{"formula": "Bi2O3", "sg": "#159", "xc": "MACE-MPA-0 (machine-learned potential)", "formation enthalpy [eV atom⁻¹]": -1.35, "measured": "Bi2O3 (monoclinic, P21/c): formation enthalpy = -574 kJ/mol (298 K)"}
{"formula": "GaVCGe", "case": "sheet", "xc": "DFT (LDA)", "near-Fermi-level density of states (DOS, window half-width ≈ 0.4 eV) [states/eV per atom]": 0.560}
{"formula": "SrIrZnO5", "sg": "#15", "case": "Sr(Zn)^{0} defect, 32-site supercell", "xc": "DFT-r2SCAN", "mean radial displacement of the defect's first coordination shell (positive outward) [Å]": 0.297, "largest atomic shift in the host crystal [Å]": 0.387}
{"formula": "Hf2PbC MAX phase", "case": "N(C) defect, site fraction 1/8", "xc": "TM", "near-Fermi-level density of states (DOS, window half-width ≈ 0.4 eV) [states/eV per atom]": 0.389}
{"formula": "LaZrAs", "sg": "#129", "xc": "DFT-r2SCAN", "near-Fermi-level density of states (DOS, window half-width ≈ 0.4 eV) [states/eV per atom]": 0.797}
{"formula": "Sr6TaO8", "sg": "#225", "case": "Pb(Sr) defect, site fraction 1/12", "xc": "DFT-HSE06", "near-Fermi-level density of states (DOS, window half-width ≈ 0.4 eV) [states/eV per atom]": 0.015}
{"formula": "PdTl2", "sg": "#140", "case": "(101) face, d_slab = 8.7 Å", "xc": "DFT-HSE06", "calculated bandgap energy [eV]": 0.00, "measured": "bulk PdTl2 (C16, I4/mcm): band gap = 0 eV (a metal, no gap)"}
{"formula": "BaAgTeF", "sg": "#129", "case": "Cd(Ag) defect, doped with 25% cadmium", "xc": "DFT (LDA)", "remark": "doubtful", "net spin magnetization integrated over the cell [Bohr magnetons]": 0.435, "largest single-site spin moment (m_max) [Bohr magnetons]": 0.062}
{"formula": "CaCoF4", "sg": "I41/a", "case": "(001) surface, 5.5 Å film", "xc": "DFT-r2SCAN", "IP [eV]": 5.71}
{"formula": "Mg3WN3", "sg": "#63", "xc": "DFT-PBEsol", "compression modulus [GPa]": 142}
{"formula": "Ca2IrInN", "sg": "#123", "case": "Mn(Ir) defect, site fraction 1/6", "xc": "HSEsol", "largest single-site spin moment (m_max) [Bohr magnetons]": 3.500}
{"formula": "In6N2P3As", "sg": "#8", "case": "Si(As) defect, site fraction 1/4", "xc": "DFT-PBEsol", "remark": "doubtful", "net spin magnetization integrated over the cell [Bohr magnetons]": 0.222, "largest single-site spin moment (m_max) [Bohr magnetons]": 0.040}
{"formula": "TiCuSb", "sg": "I4/mmm", "case": "(001) surface, 20.1 Å film", "xc": "DFT-HSE06", "WF [eV]": 3.66}
{"formula": "Mn4FeNi5", "sg": "C2/m", "xc": "DFT-r2SCAN", "near-Fermi-level density of states (DOS, window half-width ≈ 0.2 eV) [states/eV per atom]": 0.742, "electron spin polarization in an energy window around EF [%]": -59.27, "largest single-site spin moment (m_max) [Bohr magnetons]": 3.860}
{"formula": "KAuI4O12", "sg": "P1", "case": "Sn substituting for I (site 3 of 4), 12.5% Sn", "xc": "DFT-r2SCAN", "net spin magnetization integrated over the cell [Bohr magnetons]": 1, "largest single-site spin moment (m_max) [Bohr magnetons]": 0.269}
{"formula": "Y3Sb", "sg": "#1", "case": "V(Y)^{0} defect (14-fold site), 32-atom host supercell, Y-rich regime", "xc": "DFT-HSE06", "remark": "doubtful: it includes the strain energy of another functional's geometry", "defect formation enthalpy ΔHf [eV]": 2.16}